CuNaKP2O7 (P21/c); DFT-r2SCAN; first-order pressure coefficient of the electronic gap 16.1 meV/GPa; computed V(dE_g/dV) -0.60 eV; computed volume deformation potential of the minimum direct band gap -0.67 eV; d ln M/d ln V 0.03; bulk modulus under hydrostatic loading 37.2 GPa